Computed values

Sc2AuAl (P4/mmm) by PBEsol (remark: without LO-TO splitting) → top zone-centre optical mode 268 cm^-1